Computed values

When TmAu3In2 [P-3m1] is calculated with DFT-PBE, the ρ is 12.95 g/cc, the energy relative to competing phases is 84 meV atom⁻¹ and the density of states at the Fermi level is 0.36 per eV per atom.